Calculated properties

## La2GaAl2As (Imm2, orthorhombic), (010) surface, 4.3 Å film
PBEsol results
surface energy per unit area: 1.1 J/m2

## Sb2S3 (R-3m, rhombohedral), two-dimensional crystal, 2 layers
PBE+D3 results
cleavage energy Ecl: 0.3 J/m2

## ordered CsPbCl1.5I0.5Br (Pmm2, orthorhombic)
LDA results
remark: doubtful: the cell and its end members may not have kept one structure
enthalpy of mixing ΔH_mix from the Pmmm end members Cs2Pb2Cl3Br3 and Cs2Pb2Cl3I3: 2.758 meV/atom

## SrCuSb (P63/mmc, hexagonal), neutral vacant Cu site, 24-atom cell
WC results
electronic DOS in a window of about ±0.4 eV centered on the Fermi energy: 0.141 states/eV per atom

## Mg3CdZn2O6 (P3m1, trigonal), neutral antisite Cd on the Zn sublattice (site 1 of 2), 36-atom cell, from the pure elements
r2SCAN results
defect formation enthalpy ΔHf: 1.1 eV

## ordered NbSTe0.5Se0.5, two-dimensional crystal
PBE results
workfunction: 5.5 eV

## ordered InP0.25As0.75 (R3m, rhombohedral), C incorporated on the As sublattice (site 1 of 3), 1 in 12
PBE+D3(BJ) results
computed HOMO-LUMO gap: 0.000 eV

## Ge2SiC (P-4m2, tetragonal), Al incorporated on the Ge sublattice, 1 in 16
r2SCAN results
unit-cell edge length a: 3.544 Å
unit-cell edge length c: 5.207 Å
average of the 4 shortest interatomic distances from the doping site: 2.231 Å
ΔV_atom/V_atom: -0.349 %

## Mn3Fe3Co2 (P-4m2, tetragonal), Cr incorporated on the Mn sublattice (next to 4 Fe and 4 Mn), 1 in 12
SevenNet-l3i5 (machine-learned potential) results
substitutional energy: -0.2 eV

## AuCuSn2 (P-3m1, trigonal), (10-10) surface, 7.5 Å film
PET-MAD-S 1.6 (machine-learned potential) results
surface energy per unit area: 0.8 J/m2

## HfGeSiN4 (I212121, orthorhombic)
AM05 results
remark: doubtful: it includes the strain energy of another functional's geometry
ΔHf: -0.8 eV atom⁻¹

## ZrTiCoSi2 (I-4m2, tetragonal), (100) surface, 7.6 Å film
PBE results
mean nearest-neighbour distance: 2.467 Å
separation of the film's two opposite outermost atomic planes: 6.323 Å
minimum interatomic distance: 2.337 Å